formula; space group; system; method; remark; specific surface energy [J/m2]
AgMnSe2; P-3m1; (11-20) surface, 3.8 Å film; DFT (r2SCAN); -; 0.26
Ru2AgCu3; Amm2; (110) surface, 4.4 Å film; DFT (PBEsol); -; 1.47
Ag2Cu3; R-3m; (10-11) surface, 9.4 Å film; vdW-DF-cx; doubtful: it includes the strain energy of another functional's geometry; 1.57
Ca4Pt3Ag; R-3m, no. 166; (10-10) surface, film thickness 4.3 Å; MACE-MPA-0 (machine-learned potential); -; 0.73
Hf2ZnC; P63/mmc, no. 194; (10-10) surface, film thickness 5.6 Å; DFT (LDA); doubtful: it includes the strain energy of another functional's geometry; 2.41
Sc2Au4ZnGa; R-3m, no. 166; (10-10) surface, film thickness 5.3 Å; hybrid DFT (HSE06); doubtful: it includes the strain energy of another functional's geometry; 0.95
InCdTiCl6; P312, no. 149; (11-20) surface, film thickness 6.6 Å; DFT (PBEsol); -; 0.14
PtBiSe; P213; (001) surface, 9.7 Å film; HISS; doubtful: it includes the strain energy of another functional's geometry; 0.43
Ca3Cu4Si2; C2/m; (010) surface, 4.0 Å film; hybrid DFT (HSE06); doubtful: it includes the strain energy of another functional's geometry; 0.96
In3Se4; C2/m; (110) surface, 7.6 Å film; SCAN+rVV10; doubtful: it includes the strain energy of another functional's geometry; 0.32
CaMn2Bi2; P21/m; (010) surface, 4.0 Å film; DFT (PBEsol); not the ground state; 0.77
Mn3Fe5; R-3m, no. 166; (11-20) surface, film thickness 3.6 Å; MEAM (force field); not the ground state; 2.05
FeCoPd2; I4/mmm; (100) surface, 7.5 Å film; EAM (force field); -; 1.76
Co4CuGa5; P4/mmm, no. 123; (110) surface, film thickness 6.0 Å; DFT (r2SCAN); doubtful; 1.39
Ra2GeO4; I4/mmm, no. 139; (001) surface, film thickness 20.0 Å; r²SCAN+D3(BJ); -; 0.43
ZrTiGe; I4/mmm, no. 139; (001) surface, film thickness 22.3 Å; DFT (PBEsol); -; 1.88
LaYGeSe; R3m, no. 160; (11-20) surface, film thickness 4.2 Å; hybrid DFT (HSE06); doubtful: it includes the strain energy of another functional's geometry; 0.96
NbRu5; Cmmm, no. 65; (100) surface, film thickness 7.6 Å; DFT (PBEsol); -; 3.29
AgGe2As3; Cc, no. 9; (010) surface, film thickness 18.3 Å; r²SCAN+D3(BJ)-ATM+SOC; doubtful: it includes the strain energy of another functional's geometry; 0.70
MgZn5Se4Te2; P31m; (10-10) surface, 6.2 Å film; DFT (PBEsol); -; 0.34
AgZnGaS3; Cm, no. 8; (010) surface, film thickness 9.5 Å; DFT (PBEsol); -; 0.40
MgZn4S3Te2; R3m, no. 160; (11-20) surface, film thickness 8.0 Å; hybrid DFT (HSE06); -; 0.18
Ti4NiZn; P4/mmm; (101) surface, 11.4 Å film; r²SCAN+rVV10; doubtful: it includes the strain energy of another functional's geometry; 2.49
Sr2AlGeP; P21/m, no. 11; (010) surface, film thickness 12.7 Å; r²SCAN+SOC; doubtful: it includes the strain energy of another functional's geometry; 0.91
CaLaSe2; I41/amd, no. 141; (001) surface, film thickness 14.8 Å; hybrid DFT (HSE06); doubtful: it includes the strain energy of another functional's geometry; 0.45
α-MoB2; P6/mmm; (11-20) surface, 7.5 Å film; r²SCAN+rVV10; doubtful: it includes the strain energy of another functional's geometry; 2.62
AgCuO2; P21/c, no. 14; (001) surface, film thickness 9.6 Å; PBEsol+D3; doubtful: it includes the strain energy of another functional's geometry; 1.40
Ga2Al2NP3; P3m1; (11-20) surface, 3.7 Å film; hybrid DFT (HSE06); doubtful: it includes the strain energy of another functional's geometry; 0.39
Hf5CuZn4; P4/mmm; (101) surface, 9.5 Å film; r²SCAN+SOC; doubtful: it includes the strain energy of another functional's geometry; 2.15
Sc4RhPd3; P4/mmm, no. 123; (110) surface, film thickness 9.1 Å; DFT (PBEsol); -; 1.38
AlB2-type TaB2; P6/mmm; (11-20) surface, 9.3 Å film; DFT (r2SCAN); -; 2.29
MnCo4Ni4; I4/mmm; (100) surface, 7.4 Å film; DFT (PBEsol); -; 2.75